DFT results

Q: What does mBEEF give for a neutral Ge vacancy in Nb2Mn3Ge (R-3m, No. 166) (24-atom cell)?
A: The DOS near EF (about ±0.4 eV) is 0.952 states/eV per atom, the spin polarisation in the vicinity of the Fermi level is -15.95 % and the maximum site-projected spin moment is 2.846 Bohr magnetons.